Compound & Symmetry & System & Method & Result \\
\hline
Pt3Zn2 & R-3m & (10-11) surface, 7.3 Å film & GGA-PBEsol & WF 4.99 eV \\
NaBa$_{3}$SbO$_{6}$ & R$\bar{3}$c & neutral Sb-site vacancy, 44-atom cell, chemical potentials of the pure elements & GGA-PBEsol & formation enthalpy 12.19 eV \\
Sc4TiAs5 & - & (100) film, about 8 Å thick ({310} on the underlying cubic axes), with Hf for the outermost Sc & GGA-PBEsol & density of states N(E) averaged over approximately E$_{F}$ ± 0.2 eV 0.519 states/eV per atom \\
LaFeSi$_{2}$ & Cmcm & (001) slab, thickness t = 8.0 Å & r2SCAN meta-GGA & calculated band gap 0.00 eV \\